DFT results

Calculations on an ultrathin sheet of Hf3ZrSe4Te3S with DFT-PBE (remark: doubtful: it includes the strain energy of another functional's geometry) yield a ΔE_mix vs. isostructural 2D Hf4Se4Te3S and 2D Zr4Se4Te3S of -1.881 meV/atom.